First-principles data

At the PBE level, Ti2TaRu3 (P4/mmm, #123) shows a polarization-averaged intraband plasma energy of 4.067 eV, a basal-plane Drude plasma energy ħω_p of 4.290 eV, an ωp ∥ c of 3.579 eV, a direction-averaged ρλ of 13.54 10⁻¹⁶ Ω m², a (ρλ)_ab of 12.74 10⁻¹⁶ Ω m² and a ρλ along the c-axis of 15.47 10⁻¹⁶ Ω m².
At the PBE level, bcc Ca (remark: doubtful) shows a polarization-averaged intraband plasma energy of 3.122 eV.
According to PBE, PtCu3 (Pm-3m, #221) (at 5 GPa) has a polarization-averaged intraband plasma energy of 6.579 eV and a direction-averaged ρλ of 8.934 10⁻¹⁶ Ω m².
At the PBE+D3(BJ) level, VSe2 (P-3m1, #164) (remark: not the ground state; doubtful) shows a polarization-averaged intraband plasma energy of 3.438 eV, an ωp ∥ c of 2.091 eV and a ρλ along the c-axis of 38.42 10⁻¹⁶ Ω m².
According to PBE, AlB2-type TiB2 (P6/mmm, #191) (remark: doubtful) has a polarization-averaged intraband plasma energy of 3.559 eV, a basal-plane Drude plasma energy ħω_p of 3.662 eV and an ωp ∥ c of 3.343 eV.
At the PBEsol level, CoCuMo2 (P4/mmm, #123) (remark: doubtful) shows a polarization-averaged intraband plasma energy of 6.339 eV and a basal-plane Drude plasma energy ħω_p of 7.132 eV.